DFT results

We ran r2SCAN meta-GGA on sodium at the niobium position in NbN (niobium(III) nitride) (P-6m2, #187) (remark: not checked against measurements; a structure wasn't relaxed in its final electronic state) and found that its Na impurity formation energy, referenced to bulk Na and bulk Nb is 3.62 eV.
We ran r2SCAN+rVV10//rev-vdW-DF2 on AlH3(N(CH3)3) adsorbed on Rh(111) precovered with 2.5 Me-amd per nm² (1.57 nm² cell, Me-amd: N,N'-dimethylacetamidinate) (remark: the same calculation in rev-vdW-DF2 missed its lab check on clean surfaces; it may split as it lands; the slab's lower magnetic state isn't used; the clean surface's cell may differ in width) and found that its weakening of adsorption relative to the clean surface (positive if weaker) is 0.85 eV.
When osmium at the gallium position in wurtzite gallium mononitride (P6₃mc, #186) (in its lowest form at each charge) is calculated with HSE06 hybrid DFT (remark: not checked against measurements), the relaxation volume in charge state 0 is 3.8 Å3, the dE_f/dε for biaxial strain in the (001) plane, tension positive, q = 0 is -124 meV/%, the strain derivative of the defect formation energy for uniaxial stress along [100] (tensile strain positive), charge state 0, minimum over defect orientations is -61 meV/% and the maximum ∂E_form/∂ε over orientations, uniaxial tension along [100] with lateral relaxation, charge state 0 is -5 meV/%.
We ran r2SCAN meta-GGA on cleavage on the (11-20) plane of Y (P63/mmc) (cut between atomic planes 1.84 Å apart) (remark: a lower, probably false magnetic state was set aside) and found that its number of broken bonds per unit area is 33.0 per nm² and its P-wave modulus perpendicular to the plane is 78 GPa.
We ran DD-r2SCAN on scandium at the silicon position neighboring vanadium at the silicon position in 4H-carborundum (in its lowest form at each charge) (remark: its two charges lie on unlike sites or axes; not checked against measurements) and found that its (0/-1) charge transition level above the VBM is 1.78 eV, its dε(0/-1)/dP, referenced to the VBM is 14 meV/GPa and its d[EC − ε(0/-1)]/dP is -11 meV/GPa.
We ran r2SCAN molecular dynamics on one impact of a neutral 50 eV Ar atom on initially bare Si(100), with buckled dimers (p(2×2)), after adding 10.2 Cl per nm² (incident along the normal, aimed at a point 0.1 Å from the highest atom, which is Cl, on a line that passes 0.10 Å from Cl 1.0 Å above the top and 1.68 Å from Si at the top, slab at 0 K) (remark: one trajectory, not a mean) and found that its kinetic energy of the retained atoms at the end of the 520 fs run is 12.40 eV, its ΔE_pot at end of run (520 fs) is 23.34 eV and its total energy absorbed by the damping that represents the bulk at the final time of 520 fs is 12.60 eV.
We ran DD-r2SCAN on chromium at the hafnium position in HfZrO₄ (hafnium zirconate) (Pc, #7) (net spin 3 μB at charge -1 and 4 μB at charge -2) (remark: such barriers missed their lab check, and real ones can be far lower) and found that its non-radiative electron-capture barrier by Marcus theory, starting from charge state -1 is 0.01 eV.
When Al on Hf's site next to Sc on Hf's site in monoclinic HfO2 (P21/c) (charge -1, spin 1/2, about C1 symmetry, nucleus: Al with 6 O at 1.84 to 2.18 Å, part of the defect, 1.87 Å from the atom with the most spin) is calculated with HSE06 hybrid DFT (remark: this charge is never the stable one; the isotropic part lacks core polarization), the aluminum-27 A-tensor principal value closest to zero is -14.0 MHz, the ²⁷Al principal hyperfine constant Aii (middle in magnitude) is -16.5 MHz and the ²⁷Al principal hyperfine constant Aii (largest in magnitude) is -17.1 MHz.
We ran rev-vdW-DF2 on an ordered monolayer of the phosphonic acid C11H26NO3P (R-PO(OH)2 → RPO3H* + ½ H2, R = 11-aminoundecyl) on bare RuAl(110) (3.19 molecules per nm², 2 per cell) (remark: this kind of calculation missed its lab check; r2SCAN+rVV10's magnetism here may be an artefact; such changes were mostly too negative) and found that its ΔWF upon coating is -1.75 eV.
When the recoil ejection of GeF2 from the surface of initially bare Ge(100), with buckled dimers (p(2×2)), then modified (added HF: 6.3 per nm²) (kick along the outward normal to the group GeF2 as a whole, which has 2 Ge-Ge bonds to the surface and whose Ge lies 3.38 Å below the highest atom, 1.28 nm² cell at 0 K, one trajectory after a recoil of 3.928 eV) is calculated with r2SCAN molecular dynamics, the sum of the sphere-projected local magnetic moments on the GeF₂ at 20.8 fs is 0.00 μB, the sum of the sphere-projected local magnetic moments on the GeF₂ at 43.3 fs is 0.00 μB, the sum of the sphere-projected local magnetic moments on the GeF₂ at 76.3 fs is 0.00 μB, the sum of the sphere-projected local magnetic moments on the GeF₂ at 142.3 fs is 0.00 μB, the sum of the sphere-projected local magnetic moments on the GeF₂ at 239.8 fs is 0.00 μB and the sum of the sphere-projected local magnetic moments on the GeF₂ at 314.8 fs is 0.00 μB.
When chlorine substituting for oxygen in amorphous indium gallium zinc oxide (In:Ga:Zn = 2:1:1) (at an O site originally bonded to Ga at 1.86 Å, Ga at 1.88 Å, Zn at 2.10 Å, In at 2.14 Å) is calculated with HSE06 hybrid DFT (remark: a learned potential made the glass; not checked against measurements; one site in one model), the Fermi level, counted upwards from the conduction band minimum, at which the ion takes two electrons and parts into a neutral O vacancy and a distant ion (charge +1) is 0.10 eV.
When an O atom (bonded to 1 Ga and 2 Zn; 3.67 Å from the defect) at interstitial H (charge -1; as H on metal; nearest metals Zn at 1.7 Å, Ga at 1.8 Å, Zn at 2.2 Å, Zn at 3.0 Å and Zn at 3.1 Å) in a-GaZnO (Ga:Zn = 1:5) is calculated with LAK on r2SCAN geometries (remark: such values missed their lab check; a learned potential made the glass; usually not the lowest form at this charge), the ¹⁷O quadrupolar coupling constant C_Q is 2.81 MHz.
When boron at the molybdenum position in orthorhombic molybdic anhydride is calculated with HSE06 hybrid DFT (remark: this charge state isn't settled), the dNN(B–O) at q = +3 is 1.35 Å and the displacement of B from the lattice site in charge state +3 is 1.46 Å.
When a freestanding 1.12 nm (110) film of W (wolfram) (Im-3m, #229) (5 atomic layers, with 7 O atoms/nm² adsorbed in an ordered layer on the top face) is calculated with RPBE on rescaled r2SCAN geometries (remark: this method missed its lab check on elements' work functions), the mean work function φ (upper and lower surfaces) is 4.80 eV.
When (0001)-oriented wurtzite Al₀.₆₇Sc₀.₃₃N between shorted (110)-oriented molybdenum electrodes (8 cation planes thick, ordered alloy with zigzag chains of the rarer cation, bcc Mo strained to fit the film, abrupt single-domain model, with Ru in place of the metal of the electrode's first plane at its top interface, polarized away from the top interface) is calculated with r2SCAN+rVV10 (remark: not checked against measurements), the bulk value of the average out-of-plane cation–anion polar shift is 0.50 Å.
When substitutional La_Ta in the a-Ta₂O₅-based stack between TiN(001) electrodes, O excess 5.2 nm⁻² (2.9 Å from the electrode's outer plane at interface 1, at a site bonded to 1 N + 6 O, 8.6×10¹³ per cm²) is calculated with HSE06 hybrid DFT (remark: one site in one model; includes a wider rearrangement of the stack; a hybrid's energy for a metal is a doubtful reference; not checked against measurements), the formation energy at the electrode's Fermi level (against double hcp La and bcc Ta) is -1.71 eV.